Simulation summary

With r2SCAN+rVV10, we obtain for the (100) surface of NiSi (space group Pmmn) (17.7 Å film) a WF of 4.94 eV. Measurements on NiSi (Pnma) find a work function of 4.7 eV. With PW91, we obtain for a (10-10)-oriented hcp palladium surface (space group P63/mmc) (film thickness 4.7 Å) a WF of 5.29 eV. Experimentally, Pd (Fm-3m) has a work function of 5.1 eV (clean surface in vacuum). Calculations on a (110)-oriented HfTaC2 surface (space group P4/mmm) (film thickness 9.1 Å) with BLYP yield a WF of 2.92 eV. Calculations on the (100) surface of WCrSi4 (space group C2/m) (3.8 Å film) with r²SCAN (remark: doubtful) yield a WF of 4.36 eV. Calculations on the (0001) surface of Hf (space group P6/mmm) (13.1 Å film) with LDA yield a WF of 3.49 eV. Experiment gives Hf (hcp, P63/mmc) a work function of 3.9 eV (photoemission). With r²SCAN, we obtain for a 2D sheet of ZrSnS2TeSe (remark: doubtful) a WF of 5.88 eV. Calculations on a 2D sheet of PdTa2S6 with LDA yield a WF of 5.66 eV. With PBE, we obtain for a film with its surfaces parallel to the (100) planes of ordered NiGe0.5Si0.5 (approximately 9 Å thick) a WF of 4.67 eV. Calculations on a (010)-oriented IrWO5 surface (space group Amm2) (film thickness 3.9 Å) with PBEsol yield a WF of 5.70 eV. With r²SCAN, we obtain for the (110) surface of FeAl (space group Pm-3m) (8.3 Å film) (remark: doubtful) a WF of 4.64 eV. Calculations on a 2D sheet of TlGaSeTe (space group P63mc) (2 layers thick) with PBE+D3(BJ) yield a WF of 4.77 eV. Calculations on the (001) surface of bcc Fe (space group Im-3m) (5.7 Å film) with PBE yield a WF of 3.96 eV. Experimentally, the (001) surface of Fe (Im-3m) has a work function of 4.68 eV (bcc, single crystal, (001) face). Calculations on the (100) surface of YNi2B2C (space group I4/mmm) (3.5 Å film) with PBE yield a WF of 4.30 eV. Calculations on the (100) surface of MoP2 (space group C2/m) (11.1 Å film) with r²SCAN yield a WF of 4.72 eV. With r²SCAN, we obtain for a (11-20)-oriented WC-type molybdenum mononitride surface (space group P-6m2) (film thickness 10.0 Å) a WF of 4.29 eV. When MoN (phase not stated) is measured, the work function is 5.33 eV (capacitor top electrode material). With PBEsol, we obtain for a (110)-oriented MnCo surface (space group Pm-3m) (film thickness 4.0 Å) a WF of 4.80 eV. With r²SCAN, we obtain for a (010)-oriented Fe3Co surface (space group Cmmm) (film thickness 4.0 Å) a WF of 4.81 eV. With r²SCAN, we obtain for the (110) surface of MnFePdSi (space group F-43m) (8.2 Å film) a WF of 4.56 eV. Calculations on a sheet of TiMoTe4 with r²SCAN (remark: doubtful) yield a WF of 5.13 eV. With PBE, we obtain for the (010) surface of Au3In2Bi (space group C2/m) (10.8 Å film) a WF of 4.10 eV. With HSE06, we obtain for a film with its surfaces parallel to the (311) planes of Sr (strontium) (~8 Å thick, outermost Sr replaced by Pb) (remark: doubtful: the step to a band edge, which was taken from another method's bands, may not hold here) a WF of 2.71 eV. With r²SCAN, we obtain for a (001)-oriented rutile ruthenium(IV) oxide surface (film thickness 6.2 Å) a WF of 4.57 eV. When RuO2 (P42/mnm) is measured, the work function is 5 eV (approximate, electrode). Calculations on a (010)-oriented ordered Ta0.25Nb0.75Ru surface (space group Cmmm) (film thickness 17.8 Å) with r²SCAN yield a WF of 4.43 eV. Calculations on a (001)-oriented alpha-strontium disilicide surface (film thickness 9.8 Å) with AM05 yield a WF of 3.18 eV. With LDA, we obtain for a sheet of PdNb2S6 (space group C2/m) (2 layers) a WF of 5.91 eV. Calculations on a (100)-oriented PdNiGeSi surface (space group Pmn21) (film thickness 3.5 Å) with PBE yield a WF of 4.64 eV. With PBE, we obtain for a (100)-oriented TiVO4 surface (space group I-4m2) (film thickness 3.7 Å) a WF of 4.61 eV. Calculations on a (10-10) slab of TlSe (thallium monoselenide) (space group P63/mmc) (film thickness 4.5 Å) with PBE yield a WF of 5.26 eV. With r²SCAN, we obtain for a (10-11)-oriented GeBi2Se2Te2 surface (space group R-3m) (film thickness 7.1 Å) a WF of 4.89 eV. With PBE, we obtain for the (001) surface of MgCuAs (space group P4/nmm) (19.0 Å film) a WF of 3.27 eV. With PBEsol, we obtain for a (100)-oriented LiFeP surface (space group P4/nmm) (film thickness 3.6 Å) (remark: doubtful) a WF of 4.04 eV. With r2SCAN+rVV10, we obtain for a (010)-oriented TiNiGe2 surface (space group Pmn21) (film thickness 11.5 Å) a WF of 4.12 eV.